DFT results

Calculations on Cd substituting for Ga in Ga2S2Te (space group I41md) (1 in 12) with SevenNet-l3i5 (machine-learned potential) yield a substitution energy E_sub of 0.51 eV.
Calculations on Hg4Se3S (space group P-43m) with r²SCAN (remark: doubtful: it includes the strain energy of another functional's geometry) yield a HgS–HgSe mixing energy (F-43m endmembers as reference) of 3.467 meV per atom.
Experiment gives Al2O3 (C2/m) a band gap of 7.4 eV (θ). With TASK, we obtain for theta-Al2O3 (space group C2/m) a theoretical largest spacing between adjacent energy levels near the Fermi level of 7.053 eV and a theoretical ε(lowest unoccupied) − ε(highest occupied) of 7.053 eV.
In the lab, CaO (Fm-3m) shows an electron affinity of 1 eV. Calculations on the (001) surface of rock-salt CaO (space group Fm-3m) (14.5 Å film) with DFT-LDA yield an EA of 1.02 eV.
With GGA-PBE, we obtain for La2Li2KCs3Cl12 (space group P-4m2) (remark: doubtful) a mh* (harmonic average over directions) of 2.071 m_0.
With GGA-PBEsol, we obtain for the (010) face of Si4CGe3 (space group Cm) (7.3 Å film) an average DOS within approximately ±0.2 eV of the Fermi level of 0.210 states/eV per atom.
With GGA-PBEsol, we obtain for the (10-10) face of β-Nb2N (4.6 Å film) an average nearest-neighbor distance of 2.046 Å, a slab thickness d between the centres of the outermost atoms of 2.919 Å and a min. internuclear distance of 2.009 Å.
With DFT-LDA, we obtain for neutral V_Mg (4-fold site) in Mg2AsI (space group P3m1) (under -0.75% of biaxial strain in the (0001) plane (on the ordered crystal's own axes), 36-atom cell) (remark: doubtful: the moment doesn't fit the electron count, so bands are partly filled on this k-mesh) a total spin magnetic moment of the cell of 1.018 μB and a maximum spin magnetic moment on a single atom of 0.297 μB.
With GGA-PBEsol, we obtain for Ge substituting for P in BaZrP2O8 (space group P-3m1) (1 in 6) a substitution energy E_sub of 5.27 eV.
Calculations on a neutral Y vacancy in YAl2 (space group Fd-3m) (24-atom cell, Y-rich) with GGA-PBE (remark: doubtful: it includes the strain energy of another functional's geometry) yield an energy of formation of 1.98 eV.
With r2SCAN+rVV10, we obtain for the (11-20) surface of MgZnO2 (space group R3m) (8.1 Å film) an E_surf of 1.49 J/m^2.
With GGA-PBE, we obtain for a nanosheet of IrCoCl6 an ionization potential of 6.32 eV.